First-principles data

diffusion of the Rh self-interstitial in bulk CsCl-type RhAl; r²SCAN (remark: not checked against measurements); migration barrier 0.55 eV
Te on S's site in free-standing monolayer 1T-SnS2; HSE (remark: such values missed their lab check); transition level above valence band (+2/0) 0.38 eV; transition level below conduction band (+2/0) 2.14 eV; transition level relative to the vacuum level (+2/0) -7.06 eV
gaseous NBr3, name: nitrogen tribromide; binary-encounter-Bethe (BEB) theory on Hartree-Fock orbitals with an ωB97M-V threshold (remark: not checked against measurements); total electron-impact ionization cross section at 70 eV 13.1 Å²; total electron-impact ionization cross section at 100 eV 12.5 Å²; total electron-impact ionization cross section at 200 eV 9.53 Å²; total electron-impact ionization cross section at 500 eV 5.42 Å²; total electron-impact ionization cross section at 1000 eV 3.24 Å²
As-substituted SnO<sub>2</sub> (P42/mnm, Sn-site dopant fraction x = 4.17%, N_As = 1.1×10²¹ cm⁻³), periodic array of neutral dopants, at the undoped r2SCAN lattice, no spin-orbit coupling; HSE06 on r2SCAN geometries (remark: this method missed its lab check; the Fermi level is uncertain); Fermi level above the valence band edge 3.657 eV; rise of the absorption edge 1.022 eV
the reaction SiHCH2CHCH2* → CH2CHCH2* + SiH* on Ni/Si-terminated NiSi(111); RPBE//rev-vdW-DF2 (remark: the surface itself rearranges); activation barrier from the adsorbed reactant 0.86 eV
HfSiO<sub>4</sub> on (001) silicon, Si atom (bonded to 4 O at 1.58 to 1.70 Å; 3.2 Å into the amorphous HfSiO4 from the interface) in a stack; r2SCAN ΔSCF on HSE06 geometries (remark: atoms' shifts narrowly missed their lab check; one small model of the interface; the frozen core made Si's shifts 12% too large in test molecules; includes this model's interface dipole); core-level Si 2p binding-energy shift (relative to the mean line inside the Si) 3.66 eV
free-standing fluorite (Fm-3m) CeO<sub>2</sub>(100) slab with 6 cation layers, with 4 H2O taken up on each face per 29 Å² cell; one-shot HSE06 on r2SCAN+rVV10 orbitals and geometries (remark: this method missed its lab check; some molecules are loosely bound and turn easily; sensitive to the arrangement of H; the k-mesh can miss a band edge); ionisation energy (from the bulk band edge, mean of both faces) 7.86 eV
bare Mo(110), reaction Mo(C6H6)2 → C12H11Mo* + H* (by C-H scission) at a full inhibitor layer of acetylacetone (enol) (bound by Hacac → C5H7O2* + ½ H2; 3.3 per nm²), 1.54 nm² cell, gas at 10 Pa; transition-state theory on r2SCAN+rVV10 (remark: not checked against measurements; a spectator ligand has slipped on or left its metal; a structure isn't fully relaxed; assumes that the H is carried off; with estimated vibrations); log10 of the net rate per site in s⁻¹, ignoring competing reactions (150 °C) -29.9; log10 of the net rate per site in s⁻¹, ignoring competing reactions (250 °C) -24.4; log10 of the net rate per site in s⁻¹, ignoring competing reactions (350 °C) -20.5
intermediate structure of antiparallel bilayer SnSe<sub>2</sub> halfway between its AbC-AcB and AbC-BaC states, under a vertical pressure of 2 GPa, sites lettered from the bottom, anions in capitals; DFT-LDA (remark: not checked against measurements); energy (enthalpy) relative to AbC AcB stacking 55.77 meV per unit cell; interlayer spacing between the facing atomic planes 2.632 Å
a 3-atom Au cluster on bare β-Mo2N(001), unreacted with the surface; GGA-PBEsol (remark: the same calculation in r2SCAN+rVV10 missed its lab check; the flat form isn't level); energy of the heaped or upright form less the flat-lying form 3.15 eV
surface reaction CCHCHCHCHO(ads) + O(ads) → CCHCHCHCO(ads) + OH(ads) on Rh(211); rev-vdW-DF2 (remark: this method missed its lab check); activation barrier from the separately adsorbed reactants 1.50 eV
amorphous In-Ga-Zn oxide (In:Ga:Zn = 10:1:1), In atom (neighbours O at 2.09, 2.12, 2.15, 2.23 and 2.34 Å; H at 1.86 Å; nearest metal In at 3.19 Å; 1.86 Å from the defect) at interstitial H (charge -1; as H on metal; nearest metals In at 1.9 Å, In at 2.2 Å, In at 2.5 Å, In at 3.4 Å and In at 3.6 Å); r²SCAN (remark: not checked against measurements; a learned potential made the glass; usually not the lowest form at this charge; includes a lasting rearrangement of the glass; without the cell's charged background, about 0.2 eV higher per unit of positive charge; with the core hole its sign may differ); initial-state In 1s binding-energy shift (relative to its element's mean in the defect-free film) -0.44 eV; initial-state In 1s binding-energy shift (relative to the same atom without the defect) 0.28 eV
monoclinic ZrO<sub>2</sub> (P2<sub>1</sub>/c), nearest-neighbor C<sub>O</sub>–V<sub>O</sub> pair, charge -1, spin 1/2, on the O site with 4 Zr at a mean 2.21 Å and the O site with 3 Zr at a mean 2.09 Å, about C1 symmetry, nucleus: Zr with 6 O at 2.04 to 2.28 Å, with the most spin; HSE; net spin on the atom (in its Voronoi cell) 0.336 electrons; net s spin on the atom (in its PAW sphere) 0.031 electrons; net p spin on the atom (in its PAW sphere) 0.008 electrons; net d spin on the atom (in its PAW sphere) 0.136 electrons; net f spin on the atom (in its PAW sphere) 0.001 electrons
the reaction cyclo[C(CHCH3)CHCHCHCH]* → cyclo[C(CHCH2)CHCHCHCH]* + H* on Al-terminated RuAl(100); rev-vdW-DF2 (remark: not checked against measurements); reaction energy (each species adsorbed separately) 0.49 eV
bare (100) face of TiN, reaction HfCl4 → HfCl3* + Cl* at a full inhibitor layer of pyridine (bound by pyridine → C5H4N* + ½ H2; 4.5 per nm²), less one molecule per cell,, 1.78 nm² cell; r2SCAN+rVV10 (remark: an unconfirmed saddle; other bonds change too); Bader charge of the reacting Ti atom at the transition state 1.96 e; Bader charge of the reacting N atom at the transition state -1.77 e; Bader charge of the reacting Hf atom at the transition state 2.25 e; Bader charge of the reacting Cl atom at the transition state -0.68 e
AuAl (P2<sub>1</sub>/m), Al on Au's site paired with interstitial Au, lowest such form found, cell with β = 92°; PBEsol + dilute-defect thermodynamics with r2SCAN vibrations (remark: not checked against measurements); log10 of the equilibrium concentration per lattice site at 400 °C (stoichiometric crystal) -13.3; log10 of the equilibrium concentration per lattice site at 400 °C (0.2 at.% excess Al) -11.2; log10 of the equilibrium concentration per lattice site at 400 °C (0.2 at.% excess Au) -15.4
parallel-stacked 4-layer WS<sub>2</sub> with an AbA BcB AbA BcB sequence, sites lettered from the bottom, anions in capitals, in an applied vertical field D/ε0, positive upward, atoms held fixed; HSE06 on r2SCAN+rVV10 geometries (remark: not checked against measurements); calculated band gap at -2 V/nm 1.281 eV; calculated band gap at 0 V/nm 1.721 eV; calculated band gap at 2 V/nm 1.235 eV
amorphous In-Ga-Zn oxide (In:Ga:Zn = 2:3:1), O atom (neighbours Ga at 1.87 Å (which has 4 O), In at 2.09 Å (4 O), In at 2.14 Å (5 O); 2.57 Å from the defect) at an O vacancy holding one H (charge 0; as H on metal; the missing O was bonded to 2 In, 1 Ga and 1 Zn; nearest metals In at 1.9 Å, In at 2.0 Å, In at 2.6 Å, In at 2.8 Å and Ga at 3.4 Å); HSE06 on r2SCAN geometries (remark: not checked against measurements; a learned potential made the glass; this form is never the stable one in HSE06); isotropic ¹⁷O hyperfine coupling -64.8 MHz; principal ¹⁷O hyperfine value (smallest in size) -50.4 MHz; principal ¹⁷O hyperfine value (middle in size) -50.5 MHz; principal ¹⁷O hyperfine value (largest in size) -93.4 MHz
vacancy-compensated, anion-doped Pca2₁ HfO<sub>2</sub> with N on 9.38% of anion sites and 4.69% of O sites empty, stress-free, Hf32O55N6 cell, single domain, axis 1 the long one and 3 along the polarization as counted from fluorite; GGA-PBEsol (remark: not checked against measurements); piezoelectric constant e33 -0.23 C/m²; piezoelectric constant e31 -0.69 C/m²; piezoelectric constant e32 -0.85 C/m²; piezoelectric constant e15 0.02 C/m²; piezoelectric constant e24 0.75 C/m²
complex formation equilibrium NH<sub>2</sub>OH + [Ni(H<sub>2</sub>O)<sub>6</sub>]²⁺ ⇌ [Ni(NH<sub>2</sub>OH)(H<sub>2</sub>O)<sub>5</sub>]²⁺ + H<sub>2</sub>O in aqueous medium, ligand, in any protonation state: hydroxylamine; ωB97M-V/SMD//B3LYP-D4 with no outer waters (remark: this method missed its lab check; the method's mean absolute error on like measurements is 8.1 log units); log10 of the binding constant at 25 °C 3.2; standard Gibbs energy of reaction at 25 °C -18.2 kJ/mol
initially bare bixbyite Y<sub>2</sub>O<sub>3</sub>(111) surface at an adsorbed HF coverage of 4.6 nm⁻², reaction HF(g) → HF(surface, split or whole), 1.94 nm² cell; RPBE//r2SCAN+rVV10 (remark: not checked against measurements; a rebuilt layer, which a real surface needn't reach); mean reaction energy (from zero up to this coverage) -1.86 eV; mean reaction energy (from 3.1 per nm² up to this coverage) -1.59 eV
amorphous HfO2 with 6.7 OH per nm², reaction [C11H19O2]* + HfCl4 → Cl* + [C11H19O2]HfCl3* at a full inhibitor layer of 2,2,6,6-tetramethyl-3,5-heptanedione (enol) (bound by Hthd + OH* → C11H19O2* + H2O; 1.7 per nm²), 1.19 nm² cell; ωB97M-V//r2SCAN+rVV10 (remark: not checked against measurements; in the adsorbed product the ligand only bridges to the surface; one patch of a glass that a learned potential made); reaction energy (from the separated reactants to the adsorbed products) -1.49 eV
isolated neutral Al–Au atom pair, lowest electronic state found, relative to the separate atoms; scalar-relativistic MP2 (remark: not checked against measurements); interaction energy (0.6 Å apart) 836.1 eV; interaction energy (0.7 Å apart) 496.8 eV; interaction energy (0.8 Å apart) 308.8 eV; interaction energy (0.9 Å apart) 196.2 eV; interaction energy (1 Å apart) 124.5 eV; interaction energy (1.1 Å apart) 78.44 eV
InP:S (F-43m, N_S = 7.3×10²⁰ cm⁻³, 3.7% of P sites), periodic array of neutral dopants, at the undoped r2SCAN+rVV10 lattice, no spin-orbit coupling; r²SCAN (remark: not checked against measurements; the sampled k-points may miss some valleys); Fermi level above the conduction band edge (undoped host with as many electrons in jellium) 0.945 eV
a-InGaZnO<sub>4</sub> model prepared by cooling at 270 K/ps, Zn atom (with a share of the trapped electrons; neighbours O at 1.97, 2.26, 2.29 and 2.47 Å; nearest metal In at 2.60 Å; 1.82 Å from the defect) at an O vacancy (charge 0; the missing O was bonded to 2 In, 1 Ga and 1 Zn; nearest metals Zn at 1.8 Å, In at 1.9 Å, In at 2.7 Å, Ga at 3.3 Å and Ga at 3.5 Å); r²SCAN (remark: a learned potential made the glass; includes a lasting rearrangement of the glass); gain of s electrons in the atom's sphere (relative to the same atom without the defect) 0.10
(OH + H)/Ge(100)-(2×1) with one pair on every dimer and all pairs oriented alike along the row, band of the bend of GeH bonded to three Ge (6 modes per cell) at the reacting site before the step O-H* + HfCl4 → O-HfCl3* + HCl, 1.3 nm² cell; GGA-PBEsol (remark: not checked against measurements; rough, from few k-points); infrared intensity (per cell, summed over both in-plane directions) 3200 km/mol
oxygen vacancy near the a-HfO<sub>2</sub>/a-InGa<sub>3</sub>Zn<sub>2</sub>O<sub>8</sub> interface, 5.5 Å into the amorphous HfO2 from interface 2, at a site bonded to 4 Hf; r²SCAN (remark: one site in one model; a nearby site is lower; a lower state of another sort isn't counted; a lower structure may be missing; the same calculation in HSE06 missed its lab check); effective correlation energy U (charge +1) 0.57 eV
Ru (0001), bare, reaction SiMe3(NHSiMe3) → Si2C5H16N* + CH3* (SiMe3(NHSiMe3) = hexamethyldisilazane), 1.01 nm² cell; rev-vdW-DF2//r2SCAN+rVV10 (remark: not checked against measurements); reaction energy (from the separated reactants to the adsorbed products, with the surface annealed) -2.14 eV
AlN(0001) surface with 75% of the surface Al sites terminated by NH<sub>2</sub> and 25% by NH<sub>3</sub>, band of the umbrella of NH3 bonded to Al (3 modes per cell), 1.0 nm² cell; GGA-PBEsol (remark: not checked against measurements; the slab has an unscreened polarization field); infrared intensity (per cell, field normal to the surface) 93 km/mol
the gas-phase dissociative ionization e⁻ + La(iPrCp)3 → La(iPrCp)2⁺ (rearranged) + iPrCp + 2 e⁻; B2GP-PLYP-D3(BJ)//ωB97X-D3(BJ) (remark: not checked against measurements); thermochemical threshold energy at 0 K 8.61 eV
the gas-phase dissociative electron attachment e⁻ + InH2(OEt) → InH2⁻ + OEt; B2GP-PLYP-D3(BJ)//ωB97X-D3(BJ) (remark: not checked against measurements; a structure keeps a stray imaginary mode); thermochemical threshold energy at 0 K 2.06 eV
solid Cu4(hmds)2(C7H16N3)2 (C7H16N3 has SMILES CCN(CC)C(=[N-])N(C)C), molecular crystal, space group Pc, 2 formula units per primitive cell; rev-vdW-DF2; density 1.386 g/cm³; lattice constant along the unique axis 8.846 Å